Simulation summary

crystal, system, method, remark, result
RuCp2 adsorbed on Ru(0001) precovered with 10.1 H per nm², surface cell area 1.59 nm², optB88-vdW//rev-vdW-DF2, the same calculation in rev-vdW-DF2 missed its lab check on clean surfaces; the search may have missed a lower arrangement of the layer, adsorption energy (negative values indicate binding) -0.88 eV; ΔΔE_ads vs. clean surface (positive = weaker binding) 0.20 eV
HI on Ir(111), -, rev-vdW-DF2, "this method missed its lab check; some starts fell apart, so it may be short-lived", adsorption energy (negative values indicate binding) -0.71 eV
CO on 1 ML H-capped Si(111) (one H atop each top Si), "intact molecule, surface coverage 0.87 nm^-2", r²SCAN+rVV10, not checked against measurements, E_ads (negative for stable adsorption) -0.07 eV
"EtI adsorbed on hydroxylated α-Al2O3(0001), with 15.3 bridging OH per nm²", "intact molecule, surface coverage 0.73 nm^-2", ωB97M-V//r²SCAN+rVV10, not checked against measurements, E_ads (negative for stable adsorption) -0.55 eV
SiH2(NHtBu)2 adsorbed on amorphous InGaZnO4 with 6.9 OH per nm², "intact molecule, surface coverage 0.43 nm^-2", HSE06-D3//r²SCAN+rVV10, "not checked against measurements; one small patch, and a learned potential made the glass; the surface is metastable, as it has a lower form; a bond of the surface opens", E_ads (negative for stable adsorption) -1.68 eV
"CHF3 on an initially clean (010) face of NiSi, orthorhombic Pnma cell, shortest axis b", "intact molecule, surface coverage 0.89 nm^-2", rev-vdW-DF2, "not checked against measurements; the thin slab distorts; the surface is metastable, as it has a lower form", E_ads (negative for stable adsorption) -0.17 eV
HF adsorbed on β-Si3N4(0001) with 6.0 OH and 6.0 NH per nm², "coverage 0.67 per nm², intact", rev-vdW-DF2//r²SCAN+rVV10, "not checked against measurements; the surface is metastable, as it has a lower form", E_ads (negative for stable adsorption) -0.52 eV
C6H6 on Ni(111), -, r²SCAN+rVV10//rev-vdW-DF2, the same calculation in rev-vdW-DF2 missed its lab check, adsorption energy (negative values indicate binding) -1.88 eV; ΔEf [CH4(g)/H2(g) reference] 5.39 eV
"tricarbonyl(1,3-cyclohexadiene)ruthenium adsorbed on bare Cu2O(111)", "intact molecule, surface coverage 0.81 nm^-2", HSE06-D3//r²SCAN+rVV10, not checked against measurements; a bond of the surface opens, E_ads (negative for stable adsorption) -1.84 eV
"NO adsorbed on fluorinated monoclinic HfO2(-111), with 18.3 F per nm²", "coverage 0.76 per nm², intact", HSE06-D3//r²SCAN+rVV10, "not checked against measurements; the surface is metastable, as it has a lower form", E_ads (negative for stable adsorption) -0.33 eV
"N2O on OH-terminated 4H-SiC(0001), all top-layer Si dangling bonds capped by OH", "intact molecule, surface coverage 1.02 nm^-2", ωB97M-V//r²SCAN+rVV10, not checked against measurements; an idealized termination, E_ads (negative for stable adsorption) -0.23 eV
"SiH2(NEt2)2 adsorbed on Si0.5Ge0.5(100)-(2×1), with one H on each dimer atom", "intact molecule, surface coverage 0.41 nm^-2", RPBE-D3//r²SCAN+rVV10, not checked against measurements; one random arrangement of the alloy, E_ads (negative for stable adsorption) -0.55 eV
NO adsorbed on Al/Rh-terminated RhAl(110), -, rev-vdW-DF2, this method missed its lab check, adsorption energy (negative values indicate binding) -1.73 eV; E_f [NH3(g)/H2O(g)/H2(g) reference] 2.48 eV
SiI3N(C(CH3)(NCH(CH3)2))(CH(CH3)2) adsorbed on Ni-terminated δ-Ni2Si(100) (axes b < a < c), -, r²SCAN+rVV10//rev-vdW-DF2, "the same calculation in rev-vdW-DF2 missed its lab check; a lower, chelated state may have been missed", "adsorption energy (negative values indicate binding) -2.21 eV; formation energy with respect to gaseous CH4, NH3, SiH4, HI and H2 2.70 eV"
ScCp2Cl adsorbed on Al/Sc-terminated Al3Sc(111), -, RPBE//rev-vdW-DF2, the same calculation in rev-vdW-DF2 missed its lab check, "adsorption energy (negative values indicate binding) -0.16 eV; formation energy relative to Sc(s), CH4(g), HCl(g) and H2(g) 8.98 eV"
"H2O adsorbed on hydroxylated monoclinic ZrO2(-111), with 2.3 terminal OH, 2.3 bridging OH and 2.3 H2O per nm²", "intact molecule, surface coverage 0.75 nm^-2", r²SCAN+rVV10, not checked against measurements, E_ads (negative for stable adsorption) -1.06 eV
TaF5 on α-cristobalite SiO2(101) with 4.9 single silanols per nm², "intact molecule, surface coverage 0.61 nm^-2", RPBE-D3//r²SCAN+rVV10, "the same calculation in r2SCAN+rVV10 missed its lab check; counts from the monomer, though the vapour can be largely dimers", E_ads (negative for stable adsorption) -0.97 eV
O2 on Si-terminated NiSi2(111), -, rev-vdW-DF2, "this method missed its lab check; some starts fell apart, so it may be short-lived", adsorption energy (negative values indicate binding) -1.91 eV; ΔEf [H2O(g)/H2(g) reference] 2.94 eV
Zn(C2H5)2 adsorbed on Rh(111) precovered with 6.0 Cl per nm², 1.01 nm² cell, r²SCAN+rVV10//rev-vdW-DF2, the same calculation in rev-vdW-DF2 missed its lab check on clean surfaces; the slab's lower magnetic state isn't used, adsorption energy (negative values indicate binding) -1.01 eV
"atomic O adsorbed on TiN(111), with a full layer of F in the places of the next N", θ = 1.08 nm⁻², RPBE, not checked against measurements; an idealized termination; a bond of the surface opens, "E_ads (negative for stable adsorption) -5.30 eV; adsorption energy E_ads, with ½ E(O2) as the adsorbate reference -2.40 eV"
SiMe4 adsorbed on a free sheet of graphene, "intact molecule, surface coverage 0.77 nm^-2", r²SCAN+rVV10 in VASP, not checked against measurements, E_ads (negative for stable adsorption) -0.33 eV
CH3OH adsorbed on Al-terminated Al3Ta(110), -, optB88-vdW//rev-vdW-DF2, the same calculation in rev-vdW-DF2 missed its lab check, adsorption energy (negative values indicate binding) -0.76 eV; E_f [CH4(g)/H2O(g)/H2(g) reference] 0.39 eV
C2H6 on hydroxylated bixbyite Y2O3(111) with 3.1 bridging OH per nm², "intact molecule, surface coverage 0.52 nm^-2", ωB97M-V//r²SCAN+rVV10, not checked against measurements, E_ads (negative for stable adsorption) -0.42 eV
CH3NH2 on Al-terminated Al3Ti(110), -, optB88-vdW//rev-vdW-DF2, the same calculation in rev-vdW-DF2 missed its lab check, adsorption energy (negative values indicate binding) -1.06 eV; E_f [CH4(g)/NH3(g)/H2(g) reference] -0.03 eV
CH3* on Co/Si-terminated CoSi2(110), -, rev-vdW-DF2, this method missed its lab check, adsorption energy (negative values indicate binding) -2.29 eV; ΔEf [CH4(g)/H2(g) reference] 0.17 eV
"surface-bound SiI2 on PtSi (011) in the b < a < c axis setting, Si-terminated", -, r²SCAN+rVV10//rev-vdW-DF2, the same calculation in rev-vdW-DF2 missed its lab check, adsorption energy (negative values indicate binding) -2.61 eV; E_f [HI(g)/SiH4(g)/H2(g) reference] -2.42 eV
cyclo[CH2CH2CH2CH2CHCH] adsorbed on Si-terminated C54-TiSi2(111), -, r²SCAN+rVV10//rev-vdW-DF2, the same calculation in rev-vdW-DF2 missed its lab check, adsorption energy (negative values indicate binding) -0.91 eV; ΔEf [CH4(g)/H2(g) reference] 5.00 eV
HfCp(NMe2)3 adsorbed on bare bixbyite In2O3(111), "intact molecule, surface coverage 0.56 nm^-2", rev-vdW-DF2//r²SCAN+rVV10, not checked against measurements, E_ads (negative for stable adsorption) -1.99 eV
Hf(OtBu)4 adsorbed on bare Cu(111), "intact molecule, surface coverage 0.67 nm^-2", vdW-DF2, the same calculation in r2SCAN+rVV10 missed its lab check, E_ads (negative for stable adsorption) -0.29 eV
HNMe2 adsorbed on bare hexagonal La2O3(0001), "coverage 0.83 per nm², intact", RPBE-D3//r²SCAN+rVV10, -, E_ads (negative for stable adsorption) -0.79 eV
CH3 adsorbed on Al-terminated RuAl(100) precovered with 7.4 CH3 per nm², surface cell area 1.07 nm², r²SCAN+rVV10//rev-vdW-DF2, "the same calculation in rev-vdW-DF2 missed its lab check on clean surfaces; the layer rearranges into a higher form than its reference, and a lower one may exist", adsorption energy (negative values indicate binding) -1.33 eV; ΔΔE_ads vs. clean surface (positive = weaker binding) 0.79 eV
adsorbed BF3 on a fluorinated wz-ZnO (10-10) surface carrying 11.9 F atoms per nm², "intact molecule, surface coverage 0.75 nm^-2", r²SCAN+rVV10, "not checked against measurements; the surface is metastable, as it has a lower form", E_ads (negative for stable adsorption) -1.31 eV